Simulation summary

orthorhombic ordered Zr₀.₂₅Ti₀.₇₅Se₂ (Cmmm, #65) was studied in DFT (PBE), where its ΔEf equals -1.03 eV per atom.